TiNi₃Al₂ [#123] | r2SCAN | mean atomic volume: 12.3 Å3/atom
Ti2IrZn2 [Cmmm] | r2SCAN | electron occupation of the 3d subshell per titanium atom: 3.0 | centroid of the occupied Ti 3d PDOS (EF = 0): -1.75 eV | electron occupation of the 5d subshell per iridium atom: 8.1 | centroid of the occupied Ir 5d PDOS (EF = 0): -3.02 eV | electron occupation of the 3d subshell per zinc atom: 9.9 | centroid of the occupied Zn 3d PDOS (EF = 0): -7.44 eV